1. F/Ni(111) adlayer system with atomic F, periodic surface cell of 0.85 square nanometres: r2SCAN+rVV10//rev-vdW-DF2 (remark: not checked against measurements; its magnetic state may differ from rev-vdW-DF2's) mean formation energy per adsorbate (4.7 per nm², against F2(g)) -3.55 eV, mean formation energy per adsorbate (7.1 per nm², against F2(g)) -3.43 eV, mean formation energy per adsorbate (9.4 per nm², against F2(g)) -3.35 eV, mean formation energy per adsorbate (11.8 per nm², against F2(g)) -3.29 eV, mean formation energy per adsorbate (14.2 per nm², against F2(g)) -3.13 eV, mean formation energy per adsorbate (16.5 per nm², against F2(g)) -3.11 eV
2. aqueous cleavage of the Si-Si bond of Si(SiH3)(CH3)(OH)-SiH3 (a cluster model of silicon with carbon) by HF2⁻, associative pathway, 3 additional explicit waters, etchant concentration 1 mol/L: ωB97M-V/C-PCM//B3LYP-D4 (remark: this method missed its lab check) Gibbs energy barrier at 25 °C (largest rise from the reactants or any minimum reached first) 65.2 kJ/mol, log10 of the Eyring rate per bond in s⁻¹ (25 °C, 1 mol/L of etchant) 1.4
3. a free-standing (100) film of 8 cation layers cut from tetragonal (P42/nmc) HfO2, indexed on a 3.6 × 3.6 × 5.2 Å cell, with 3 H2O taken up on each face per 37 Å² cell: r2SCAN+rVV10 (remark: this method missed its lab check; it may have no barrier to the lower form; rough, as the bare film leaves this phase; only metastable) energy change from the bare film (per H2O taken up, negative if favorable) -1.384 eV
4. gas-phase reaction Al(CH3CH(CH3)O)(CH3)2 + Si(OH)(OSiH3)3 → Al(CH3)2(OH) + Si(OSiH3)3(OCH(CH3)2), second reactant: a molecular model of a lone silanol; surface modeled: silica: ωB97M-V//ωB97X-D3(BJ) (remark: not checked against measurements) reaction enthalpy at 298 K -9.0 kJ/mol, Gibbs energy of reaction at 100 °C and 1 bar 0.2 kJ/mol, Gibbs energy of reaction at 200 °C and 1 bar 2.4 kJ/mol, Gibbs energy of reaction at 300 °C and 1 bar 4.6 kJ/mol, Gibbs energy of reaction at 400 °C and 1 bar 6.8 kJ/mol
5. C-type Dy$_2$O$_3$, Cl at the O position: HSE06 (remark: a lower state may be missing; a further charge may be stable; this method missed its lab check) highest stable charge 1 e
6. gas-phase reaction In(acac) → In + acac, acac: acetylacetonato: a collision-limit estimate on PBE0-D3(BJ) (remark: not checked against measurements; spin-orbit coupling is treated only roughly) log10 of an upper bound on the high-pressure rate constant in s⁻¹ (200 °C) -23.4, log10 of an upper bound on the high-pressure rate constant in s⁻¹ (300 °C) -16.3, log10 of an upper bound on the high-pressure rate constant in s⁻¹ (400 °C) -11.4
7. bare copper(111), reaction Ru(tmm)(CO)3 → Ru(tmm)(CO)2* + CO* (Ru(tmm)(CO)3 = tricarbonyl(trimethylenemethane)ruthenium) at a full inhibitor layer of methanethiol (bound by MeSH → CH3S* + ½ H2; 6.1 per nm²), less one molecule per cell,, 1.48 nm² periodic slab model: r2SCAN+rVV10 (remark: not checked against measurements; a spectator ligand has slipped on or left its metal; an unconfirmed saddle; the inhibitors move aside, over an unknown barrier; the top may be a constrained point on the way into the layer) transition-state energy (relative to the separated reactants) 0.86 eV, activation barrier (from the adsorbed state) 1.67 eV, shift of the transition-state energy by the inhibitor (inhibited less uninhibited surface, each at its best site) 1.61 eV
8. uptake of one C$_2$H$_6$O$_2$ molecule by [TaO(OH)$_3$(H$_2$O)$_2$](aq) to produce [Ta(C$_2$H$_4$O$_2$)(OH)$_3$(H$_2$O)](aq) with loss of 2 H$_2$O, ligand, in any protonation state: ethylene glycol: PBE0-D3(BJ)/SMD//B3LYP-D4 with no outer waters (remark: not checked against measurements, and ωB97M-V/SMD's mean absolute error on binding constants is 8.1 log units) log10 of the equilibrium constant at 25 °C 5.2
9. Pca2₁ Hf$_{0.5}$Zr$_{0.5}$O$_2$ with Sc on 3.12% and Ta on 3.12% of the cation sites, stress-free, Hf$_{15}$Zr$_{15}$ScTaO$_{64}$ SQS supercell, one configuration: HSE06 on r2SCAN+rVV10 geometries (remark: not checked against measurements) calculated band gap (counting any defect levels) 5.3 eV
10. gas-phase reaction MoOF3 + NH3 → MoOF2(NH2) + HF: ωB97M(2)//PBE0-D3(BJ) (remark: not checked against measurements) reaction enthalpy at 298 K 28.4 kJ/mol
11. p(2×2) asymmetric-dimer reconstruction of clean Si(100), Si atom (bonded to H and 3 N) of intact adsorbed SiH(NMe2)3, 0.85 nm⁻² coverage: PBEsol ΔSCF on r2SCAN+rVV10 geometries (remark: not checked against measurements; at best metastable, as a reacted form is lower) core-level Si 2p3/2 binding-energy shift (relative to Si bonded to H and 3 N in gaseous SiH(NMe2)3) 1.70 eV
12. anatase-type TiO$_2$ containing 1 titanium vacancy and 4 O-site F for every 16 formula units, most stable of the configurations tested, unstressed, C2 space group, axes in the ideal anatase setting with a ≤ b: GGA-PBEsol (remark: not checked against measurements) lattice constant a 3.788 Å, lattice constant b 3.788 Å, lattice constant c 9.471 Å, volume per formula unit 33.97 Å³, largest deviation of a cell angle from 90° 0.1 degrees
13. beta-Si$_3$N$_4$, defect pair of O at an interstitial site and Mg at the Si position, most stable configuration of each charge state: HSE06 (remark: not checked against measurements) transition level above valence band (-1/-2) 1.69 eV, pressure coefficient of the transition level's height above the valence band (-1/-2) -7 meV/GPa, pressure coefficient of the transition level's depth below the conduction band (-1/-2) 21 meV/GPa
14. bare TiN(100), full inhibitor layer of pentanenitrile (bound by BuCN → C5H8N* + ½ H2), 1.78 nm² cell, 2.8 molecules per nm²: RPBE//r2SCAN+rVV10 (remark: r2SCAN+rVV10 missed its lab check on layers' densities and losses) mean reaction energy per molecule 0.35 eV, reaction energy of putting back the most weakly held molecule 0.45 eV
15. Pt (space group Fm$\bar{3}$m, cubic), sheared along [11$\bar{2}$] on (111), cell otherwise free to relax: r²SCAN (remark: a lower, probably false magnetic state was set aside; run without spin, though a magnetic state lies lower at the highest stress) lowest phonon frequency (over a small supercell's wavevectors without the translations, negative if imaginary, at 4.4% shear strain) 1.99 THz
16. interstitial H at the coincidence interface of tetragonal MoSi2(110) with β-Si3N4(0001), 0.53 nm² of interface per solute atom, surface cell ratio 3:1, relative rotation 29.9°, residual Si$_3$N$_4$ strain 3.1% / 2.8%: RPBE (remark: not checked against measurements; an idealized interface, with no sites tried inside the Si3N4) segregation energy from an interstitial site in bulk MoSi2 (negative if bound) (most stable site) -1.49 eV